First-principles data

Crystal, Space group, System, Theory, Remark, Result
Ti-Ir compound TiIr5, #216, -, DFT-PBEsol, without LO-TO splitting, highest phonon wavenumber at q = 0 (without LO–TO splitting) 310 cm^-1
NaMgAsO4, I-4, -, SevenNet-0 (machine-learned potential), -, single-crystal elastic constant C44 21.42 GPa; Voigt-Reuss-Hill Poisson ratio ν_VRH 0.313; longitudinal sound velocity vl (polycrystalline) 4.855 km/s; polycrystalline shear wave velocity 2.533 km/s; elastic Debye temperature θD 335.7 K
ruthenium platinum nickel silicide RuPt2Ni2Si5, #99, -, PET-OMat-S (machine-learned potential), -, formation enthalpy -0.29 eV atom⁻¹
Ga4TeSeS2, -, "sheet, +1.5% uniaxial strain along a shortest lattice vector", DFT (LDA), doubtful, electron affinity χ 4.34 eV
Ti-Ru-Ir compound TiRuIr2, #123, -, DFT-r2SCAN, -, single-crystal elastic constant C13 234.8 GPa; single-crystal elastic constant C33 441.8 GPa; single-crystal elastic constant C44 212.2 GPa; Voigt-Reuss-Hill Poisson ratio ν_VRH 0.281; longitudinal sound velocity vl (polycrystalline) 5.731 km/s; polycrystalline shear wave velocity 3.162 km/s
sodium lanthanum thallium selenide NaLa2TlSe4, #10, -, vdW-DF-cx, -, directionally averaged hole effective mass (harmonic mean) 0.358 m₀
Ag-Cu-Cd compound AgCuCd4, #12, -, PET-OMat-S (machine-learned potential), -, bulk elastic modulus 65 GPa
Ni-In compound NiIn5, #51, -, SCAN, -, "near-Fermi-level density of states (DOS, window half-width ≈ 0.4 eV) 0.379 states/eV per atom"
AlGaSSe2, #25, -, DFT-PBEsol, -, formation enthalpy -0.71 eV atom⁻¹
aluminum niobium fluoride AlNbF8, #38, -, HSE06+D3, -, threshold energy for strong absorption (10 per micrometer) 7.984 eV; optical reflectivity at a wavelength of 589 nm 3.331 %; refractive index at 589 nm 1.446; extinction coefficient at 589 nm 0.000; refractive index at 193 nm 1.612; extinction coefficient at 193 nm 0.001
EuCu2Ga2, P4/nmm, -, DFT-PBEsol, -, theoretical density 8.011 g/cm³; mean NN distance 2.582 angstrom; lattice constant a 4.159 angstrom; unit-cell parameter c 10.03 angstrom; mean distance between the europium site and the 16 closest atoms 3.218 angstrom
Ti-Zr-Bi compound TiZrBi, #129, fixed ScZrBi cell, PBEsol+DMFT, -, calculated electronic band gap 0.00 eV